[HSE06 hybrid DFT] monoclinic HfO2, pair made of a Li interstitial defect and a La-on-Hf substitution (Li(i)–La(Hf)) (remark: some electrons of La_Hf–Li_i(-2) may be the host's own; shallow levels aren't counted): lowest stable charge state q_min = -2 e